First-principles data

formula & system & functional & remark & s-channel spin population in the atom's projector augmented-wave sphere [electrons] & α minus β p-electron population in the atom's PAW sphere [electrons] & net spin of d character in the atom's projector augmented-wave sphere [electrons] \\
\hline
amorphous InGaZnO4 (cooled at 3 K/ps) & Ga atom (neighbours O at 1.81, 1.81 and 1.87 Å; nearest metal Zn at 2.82 Å; 1.55 Å from the defect) with the most spin in its sphere at an O vacancy (charge +1; the missing O was bonded to 2 In, 1 Ga and 1 Zn; nearest metals Ga at 1.5 Å, Zn at 2.0 Å, In at 2.1 Å, In at 2.6 Å and Zn at 3.3 Å) & r2SCAN & a learned potential made the glass; this form is never the stable one in HSE06 & 0.057 & 0.079 & 0.011 \\